compound & symmetry & method & remark & result \\
\hline
monoclinic ordered Al0.5Ga0.5TaO4 & Cm & r2SCAN & - & formation energy -3.0 eV/atom \\
orthorhombic AgBaCuSe2 & Cmme & HSE12+SOC & without LO-TO splitting & highest zone-center phonon frequency 289 cm-1 \\